Computed values

- CaAuP [P63/mmc]: r2SCAN meta-GGA width of the middle 80% of the filled Au d states 3.10 eV
- CaLaAu₂Pb₂ [P-4m2, no. 115]: r2SCAN meta-GGA width of the middle 80% of the filled Au d states 0.92 eV
- Au₂P₃ [C2/m, no. 12]: r2SCAN meta-GGA width of the middle 80% of the filled Au d states 3.41 eV